Simulation summary

[r²SCAN-L] Ca3ZnO (space group Pm-3m): volume = 22.0 Å³/atom